Computed values

δ-TiN, +4.5% shear strain between [001] and [110] / DFT-PBE / mean distance to the nearest neighbour: 2.124 Å / shortest distance from Ti to its first shell of neighbours: 2.124 Å / longest distance from Ti to its first shell of neighbours: 2.124 Å
hexagonal BN, -2.4% uniaxial strain along [0001], other dimensions held / rev-vdW-DF2 / mean distance to the nearest neighbour: 1.449 Å / shortest distance from N to its first shell of neighbours: 1.449 Å / longest distance from N to its first shell of neighbours: 1.449 Å
ordered In0.5Ga0.5 (space group I-4m2, No. 119), on the lattice of PbGa / DFT-PBE / mean distance to the nearest neighbour: 2.973 Å / mean distance from the In site to its 6 nearest neighbours: 3.058 Å
ordered FeSe0.75Te0.25 (space group Pmm2, No. 25), +2% biaxial strain in the (001) plane, other dimensions held / DFT-PBEsol / mean distance to the nearest neighbour: 2.474 Å / shortest distance from Fe to its first shell of neighbours: 2.413 Å / longest distance from Fe to its first shell of neighbours: 2.618 Å
Te3MoO12 (space group P4), on the lattice of W3MoO12 / DFT-PBE / mean distance to the nearest neighbour: 1.898 Å / mean distance from the Te site to its 5 nearest neighbours: 1.939 Å
Ag5SnPbO6 (space group P312, No. 149), -2.25% uniaxial strain along [11-20], other dimensions held / DFT (r2SCAN) / mean distance to the nearest neighbour: 2.143 Å / shortest distance from Sn to its first shell of neighbours: 2.085 Å / longest distance from Sn to its first shell of neighbours: 2.092 Å
CoNiIn (space group P3m1, No. 156), +3% biaxial strain in the (0001) plane, other dimensions held / DFT-PBEsol / mean distance to the nearest neighbour: 2.546 Å / shortest distance from Co to its first shell of neighbours: 2.515 Å / longest distance from Co to its first shell of neighbours: 3.073 Å
Ge2C3 (space group R3m, No. 160), on the lattice of Si2C3 / r²SCAN+rVV10 / mean distance to the nearest neighbour: 1.738 Å / mean distance from the Ge site to its first shell of neighbours: 1.949 Å
HfZr4C2N3 (space group R-3m, No. 166), +3.6% uniaxial strain along [0001], other dimensions held / DFT-PBE / mean distance to the nearest neighbour: 2.317 Å / shortest distance from C to its first shell of neighbours: 2.327 Å / longest distance from C to its first shell of neighbours: 2.328 Å
GdVO4 (space group I41/amd, No. 141), +2% biaxial strain in the (110) plane, other dimensions held / DFT-PBE / mean distance to the nearest neighbour: 1.846 Å / shortest distance from V to its first shell of neighbours: 1.734 Å / longest distance from V to its first shell of neighbours: 1.734 Å
B27 TiSi, +3% uniaxial strain along [001], other dimensions held / DFT-PBE / mean distance to the nearest neighbour: 2.510 Å / shortest distance from Ti to its first shell of neighbours: 2.593 Å / longest distance from Ti to its first shell of neighbours: 2.805 Å
InGaPSb (space group Pmm2, No. 25), +2.4% biaxial strain in the (100) plane, other dimensions held / DFT-PBEsol / mean distance to the nearest neighbour: 2.559 Å / shortest distance from Sb to its first shell of neighbours: 2.670 Å / longest distance from Sb to its first shell of neighbours: 2.798 Å
3C-SiC (space group F-43m), +1.2% shear strain between [001] and [110] / DFT-PBE / mean distance to the nearest neighbour: 1.893 Å / shortest distance from Si to its first shell of neighbours: 1.893 Å / longest distance from Si to its first shell of neighbours: 1.906 Å
RhCo2 (space group P-3m1, No. 164), +2% biaxial strain in the (0001) plane, other dimensions held / DFT-PBEsol / mean distance to the nearest neighbour: 2.483 Å / shortest distance from Co to its first shell of neighbours: 2.437 Å / longest distance from Co to its first shell of neighbours: 2.621 Å
Ge4S5Te2Se, two-dimensional (2D) nanosheet / DFT-PBE / mean distance to the nearest neighbour: 2.490 Å / height between the outermost atoms: 3.463 Å / lattice constant a: 3.492 Å / lattice constant b: 12.56 Å / mean distance from the Ge site to its 6 nearest neighbours: 2.561 Å
Ta6PtAl (space group Pm-3, No. 200), on the lattice of Mo6PtAl / DFT-PBEsol / mean distance to the nearest neighbour: 2.539 Å / mean distance from the Ta site to its 14 nearest neighbours: 2.871 Å
Au2SO4 (space group Fddd, No. 70) / PBE+D3(BJ) (remark: doubtful) / mean distance to the nearest neighbour: 1.665 Å / lattice constant b: 11.48 Å / lattice constant c: 16.07 Å / mean distance from the Au site to its 2 nearest neighbours: 2.081 Å
ordered WGe0.5Si1.5 (space group Cm, No. 8), +2% uniaxial strain along [001], other dimensions held / DFT (r2SCAN) / mean distance to the nearest neighbour: 2.601 Å / shortest distance from Si to its first shell of neighbours: 2.579 Å / longest distance from Si to its first shell of neighbours: 2.705 Å
GeSb2Se4, two-dimensional (2D) nanosheet, +1.6% biaxial strain in its plane / rev-vdW-DF2 / mean distance to the nearest neighbour: 2.798 Å / height between the outermost atoms: 10.35 Å / shortest distance from Se to its first shell of neighbours: 2.658 Å / longest distance from Se to its first shell of neighbours: 3.011 Å
SnSi2O6 (space group C2), on the lattice of TiSi2O6 / DFT-PBEsol / mean distance to the nearest neighbour: 1.662 Å / mean distance from the Sn site to its 4 nearest neighbours: 1.937 Å
Pd3In2CuSn2 (space group Pmm2), on the lattice of Pd3Ag2CuSn2 / DFT-PBEsol / mean distance to the nearest neighbour: 2.710 Å / mean distance from the In site to its 12 nearest neighbours: 2.843 Å
MgCdHg3ZnTe6 (space group P1, No. 1), +3.6% uniaxial strain along [010], other dimensions held / DFT (r2SCAN) / mean distance to the nearest neighbour: 2.781 Å / shortest distance from Mg to its first shell of neighbours: 2.810 Å / longest distance from Mg to its first shell of neighbours: 2.832 Å
ordered Sn0.25Ge0.75S (space group Pm, No. 6), on the lattice of SnGe3Se4 / rev-vdW-DF2 / mean distance to the nearest neighbour: 2.475 Å / mean distance from the S site to its 3 nearest neighbours: 2.551 Å
ordered Na2S0.5Se0.5 (space group Amm2, No. 38), on the lattice of Ag4SSe / DFT-PBE / mean distance to the nearest neighbour: 2.784 Å / mean distance from the Na site to its first shell of neighbours: 2.955 Å
WPI, sheet, +3% biaxial strain in its plane / DFT-PBE / mean distance to the nearest neighbour: 2.587 Å / height between the outermost atoms: 3.368 Å / shortest distance from W to its first shell of neighbours: 2.427 Å / longest distance from W to its first shell of neighbours: 2.427 Å
Nb3Al5 (space group Pmmm, No. 47), +1.5% biaxial strain in the (001) plane, other dimensions held / DFT-PBEsol / mean distance to the nearest neighbour: 2.770 Å / shortest distance from Al to its first shell of neighbours: 2.724 Å / longest distance from Al to its first shell of neighbours: 3.039 Å
ordered In0.5Ga0.5Se (space group I222, No. 23), on the lattice of InGaTe2 / DFT-PBEsol / mean distance to the nearest neighbour: 2.729 Å / mean distance from the Se site to its 2 nearest neighbours: 2.560 Å
MoS2, two-dimensional (2D) nanosheet, +3% biaxial strain in its plane / DFT (LDA) / mean distance to the nearest neighbour: 2.397 Å / height between the outermost atoms: 3.040 Å / shortest distance from Mo to its first shell of neighbours: 2.397 Å / longest distance from Mo to its first shell of neighbours: 2.397 Å
Cu2CdSnO4 (space group P-3m1, No. 164), +3.6% shear strain between [1-100] and [11-20] / DFT-PBEsol / mean distance to the nearest neighbour: 1.896 Å / shortest distance from O to its first shell of neighbours: 1.753 Å / longest distance from O to its first shell of neighbours: 1.850 Å
NaLiSb2F12 (space group R-3m), on the lattice of NaLiAs2F12 / DFT-PBE / mean distance to the nearest neighbour: 1.922 Å / mean distance from the Sb site to its 6 nearest neighbours: 1.902 Å
SnSe (space group Fm-3m), on the lattice of BiSe / DFT-PBE / mean distance to the nearest neighbour: 3.078 Å / mean distance from the Sn site to its 6 nearest neighbours: 3.078 Å
ordered Si0.5Ge0.25Sn0.25 (space group P3m1, No. 156), +2.4% biaxial strain in the (11-20) plane, other dimensions held / DFT (r2SCAN) / mean distance to the nearest neighbour: 2.508 Å / shortest distance from Sn to its first shell of neighbours: 2.627 Å / longest distance from Sn to its first shell of neighbours: 2.739 Å